First-principles data

According to DFT-r2SCAN, In2ZnSiN4 (Pm, monoclinic) has a lowest ω_opt(Γ) (< 0 if imaginary) of 84.86 1/cm.
According to optB88-vdW, tungsten digermanide (I4/mmm, tetragonal) has a lowest ω_opt(Γ) (< 0 if imaginary) of 153.5 1/cm.